DFT results

Crystal; Symmetry; Case; Theory; Remark; Closest lithium–silicon distance, charge state -1 [Å]; Li off-site displacement, q = -1 [Å]
GeSi3; P-4m2; substitutional Li impurity at the Si site (Li_Si), an ordered alloy, on the 2g site with 2 Si + 2 Ge neighbours at a mean 2.38 Å; r²SCAN; this charge state isn't settled; 2.34; 0.32